Calculations on a free-standing (101̄1) slab, 1.13 nm thick, of TaSi₂ in No. 180 (29 atomic layers, both faces Si-terminated and cut 0.67 Å above the next Si layer, 300 K, current along [1-210]) with PBEsol + non-self-consistent spin-orbit coupling on rescaled r2SCAN geometries (remark: not checked against measurements) yield a ballistic electrical conductance per unit transverse length of 3.33 G₀/nm, a ballistic conductance per unit area of 0.229 ×10¹⁵ S/m², a Sharvin conductance per unit area relative to the bulk value of 0.616 and an electrical conductivity normalized to the bulk value for the same constant relaxation time of 0.279.
Calculations on a free-standing (112̄0) slab, 0.68 nm thick, of Ru in No. 194 (5 atomic layers, with 5 Cl atoms/nm² adsorbed in an ordered layer on the top face, 300 K, current along [1-100]) with r2SCAN (remark: not checked against measurements; magnetic here, unlike the bulk, perhaps spuriously; functionals differ widely on its moments) yield a ballistic conductance per unit width for a Fermi level shift of -0.2 eV of 5.92 G₀/nm, a ballistic conductance per unit width for a Fermi level shift of -0.1 eV of 6.16 G₀/nm, a ballistic conductance per unit width for a Fermi level shift of +0.1 eV of 5.12 G₀/nm and a ballistic conductance per unit width for a Fermi level shift of +0.2 eV of 4.89 G₀/nm.
Calculations on a free-standing (0001) slab, 3.96 nm thick, of Co in No. 194 (20 atomic layers, 300 K, current along [1-100]) with PBEsol (remark: not checked against measurements) yield a ballistic electrical conductance per unit transverse length of 56.2 G₀/nm, a ballistic conductance per unit area of 1.10 ×10¹⁵ S/m², a Sharvin conductance per unit area relative to the bulk value of 1.01, an electrical conductivity normalized to the bulk value for the same constant relaxation time of 0.997 and a relative contribution of the majority spin channel to the total ballistic conductance of 42 %.
With PBEsol + non-self-consistent spin-orbit coupling on rescaled r2SCAN geometries, we obtain for a free-standing (100) slab, 1.03 nm thick, of Ta₂Si in No. 140 (10 atomic layers, both faces Si-terminated, 300 K, current along [001]) (remark: not checked against measurements) a ballistic conductance per unit width for a Fermi level shift of -0.2 eV of 6.53 G₀/nm, a ballistic conductance per unit width for a Fermi level shift of -0.1 eV of 6.31 G₀/nm, a ballistic conductance per unit width for a Fermi level shift of +0.1 eV of 5.77 G₀/nm and a ballistic conductance per unit width for a Fermi level shift of +0.2 eV of 6.09 G₀/nm.
Calculations on a free-standing (111) slab, 0.76 nm thick, of OsSi in No. 221 (9 atomic layers, both faces Si-terminated, 300 K, current along [1-21]) with r2SCAN (remark: not checked against measurements) yield a ballistic electrical conductance per unit transverse length of 6.12 G₀/nm, a ballistic conductance per unit area of 0.620 ×10¹⁵ S/m², a Sharvin conductance per unit area relative to the bulk value of 1.34 and an electrical conductivity normalized to the bulk value for the same constant relaxation time of 0.767.
Calculations on a free-standing (001) slab, 0.4 nm thick, of Pt₂Si in No. 139 (3 atomic layers, both faces Si-terminated, 300 K, current along [110]) with PBEsol + non-self-consistent spin-orbit coupling on rescaled r2SCAN geometries (remark: not checked against measurements) yield a ballistic conductance per unit width for a Fermi level shift of -0.2 eV of 1.94 G₀/nm, a ballistic conductance per unit width for a Fermi level shift of -0.1 eV of 1.47 G₀/nm, a ballistic conductance per unit width for a Fermi level shift of +0.1 eV of 1.59 G₀/nm and a ballistic conductance per unit width for a Fermi level shift of +0.2 eV of 1.34 G₀/nm.
With PBEsol + non-self-consistent spin-orbit coupling on rescaled r2SCAN geometries, we obtain for a free-standing (0001) slab, 0.71 nm thick, of WC in No. 187 (5 atomic layers, both faces W-terminated, with 6.8 H atoms/nm² adsorbed in an ordered layer on the top face, 300 K, current along [1-100]) (remark: not checked against measurements) a ballistic electrical conductance per unit transverse length of 5.95 G₀/nm, a ballistic conductance per unit area of 0.653 ×10¹⁵ S/m², a Sharvin conductance per unit area relative to the bulk value of 2.19, an electrical conductivity normalized to the bulk value for the same constant relaxation time of 1.85 and a ballistic conductance relative to the clean film along the same crystal direction of 0.970.
Calculations on a free-standing (001) slab, 1.14 nm thick, of TaP in No. 109 (8 atomic layers, unlike faces with the top one Ta-terminated, with 9 H atoms/nm² adsorbed in an ordered layer on the top face, 300 K, current along the more conductive in-plane <100> axis) with RPBE on rescaled r2SCAN geometries (remark: not checked against measurements) yield a ballistic electrical conductance per unit transverse length of 6.70 G₀/nm, a ballistic conductance per unit area of 0.452 ×10¹⁵ S/m², a Sharvin conductance per unit area relative to the bulk value of 8.97 and an electrical conductivity normalized to the bulk value for the same constant relaxation time of 6.87.
With PBEsol on rescaled r2SCAN geometries, we obtain for a free-standing (100) slab, 1.67 nm thick, of PtAl₂ in No. 225 (11 atomic layers, both faces Al-terminated, 300 K, current along [001]) (remark: not checked against measurements) a ballistic electrical conductance per unit transverse length of 17.0 G₀/nm, a ballistic conductance per unit area of 0.790 ×10¹⁵ S/m², a Sharvin conductance per unit area relative to the bulk value of 0.857 and an electrical conductivity normalized to the bulk value for the same constant relaxation time of 0.780.
Calculations on a free-standing 1.13 nm thick (111) film of Pt in Fm-3m (5 atomic layers, with 7.5 F atoms/nm² adsorbed in an ordered layer on the top face, 300 K, current along [10-1]) with r2SCAN on rescaled PBEsol geometries (remark: not checked against measurements) yield a ballistic conductance per unit width for a Fermi level shift of -0.2 eV of 21.7 G₀/nm, a ballistic conductance per unit width for a Fermi level shift of -0.1 eV of 21.7 G₀/nm, a ballistic conductance per unit width for a Fermi level shift of +0.1 eV of 17.0 G₀/nm and a ballistic conductance per unit width for a Fermi level shift of +0.2 eV of 14.5 G₀/nm.
With PBEsol on rescaled r2SCAN geometries, we obtain for a free-standing (111) slab, 0.49 nm thick, of ScAl in No. 221 (5 atomic layers, both faces Al-terminated, 300 K, current along [10-1]) (remark: not checked against measurements; partly reconstructed from the ideal cut; functionals differ widely on its moments) a ballistic electrical conductance per unit transverse length of 3.46 G₀/nm, a ballistic conductance per unit area of 0.555 ×10¹⁵ S/m², a Sharvin conductance per unit area relative to the bulk value of 1.46 and an electrical conductivity normalized to the bulk value for the same constant relaxation time of 0.982.
With RPBE on rescaled r2SCAN geometries, we obtain for a free-standing (111) slab, 1.24 nm thick, of TiSi₂ in No. 70 (with a the shortest axis and c the longest, 20 atomic layers, both faces Si-terminated and cut 0.28 Å above the next Si layer, with 4.4 F atoms/nm² adsorbed in an ordered layer on the top face, 300 K, current along [1-10]) (remark: not checked against measurements) a ballistic conductance per unit width for a Fermi level shift of -0.2 eV of 7.00 G₀/nm, a ballistic conductance per unit width for a Fermi level shift of -0.1 eV of 6.97 G₀/nm, a ballistic conductance per unit width for a Fermi level shift of +0.1 eV of 6.21 G₀/nm and a ballistic conductance per unit width for a Fermi level shift of +0.2 eV of 5.74 G₀/nm.
With RPBE on rescaled r2SCAN geometries, we obtain for a free-standing 0.68 nm thick (112) film of NbAs in I41md (6 atomic layers, unlike faces with the top one Nb-terminated, with 3.2 F atoms/nm² adsorbed in an ordered layer on the top face, 300 K, current along [11-1]) (remark: not checked against measurements; functionals differ widely on its moments; very sensitive to the Fermi level) a ballistic conductance per unit width for a Fermi level shift of -0.2 eV of 1.43 G₀/nm, a ballistic conductance per unit width for a Fermi level shift of -0.1 eV of 1.17 G₀/nm, a ballistic conductance per unit width for a Fermi level shift of +0.1 eV of 1.76 G₀/nm and a ballistic conductance per unit width for a Fermi level shift of +0.2 eV of 2.39 G₀/nm.
Calculations on a free-standing (001) slab, 1.94 nm thick, of Al₃Zr in No. 139 (D023 structure, 13 atomic layers, both faces Al-terminated and cut 2.14 Å above the next Al/Zr layer, 300 K, current along [110]) with r2SCAN (remark: not checked against measurements) yield a ballistic conductance per unit width for a Fermi level shift of -0.2 eV of 9.88 G₀/nm, a ballistic conductance per unit width for a Fermi level shift of -0.1 eV of 11.6 G₀/nm, a ballistic conductance per unit width for a Fermi level shift of +0.1 eV of 13.2 G₀/nm and a ballistic conductance per unit width for a Fermi level shift of +0.2 eV of 13.4 G₀/nm.
With PBEsol on rescaled r2SCAN geometries, we obtain for a free-standing (101) slab, 0.75 nm thick, of CuAl₂ in No. 140 (12 atomic layers, both faces Al-terminated and cut 0.34 Å above the next Cu layer, with 4.3 Cl atoms/nm² adsorbed in an ordered layer on the top face, 300 K, current along [1-1-1]) (remark: not checked against measurements) a ballistic electrical conductance per unit transverse length of 5.64 G₀/nm, a ballistic conductance per unit area of 0.582 ×10¹⁵ S/m², a Sharvin conductance per unit area relative to the bulk value of 0.592, an electrical conductivity normalized to the bulk value for the same constant relaxation time of 0.297 and a ballistic conductance relative to the clean film along the same crystal direction of 0.873.
With PBEsol + non-self-consistent spin-orbit coupling on rescaled r2SCAN geometries, we obtain for a free-standing (010) slab, 0.17 nm thick, of PdSi in No. 62 (1 atomic layer, 300 K, current along [001]) (remark: not checked against measurements; as cut, the layer is separate chains rather than a bonded sheet; partly reconstructed from the ideal cut) a ballistic electrical conductance per unit transverse length of 2.21 G₀/nm, a ballistic conductance per unit area of 0.999 ×10¹⁵ S/m², a Sharvin conductance per unit area relative to the bulk value of 2.16 and an electrical conductivity normalized to the bulk value for the same constant relaxation time of 1.13.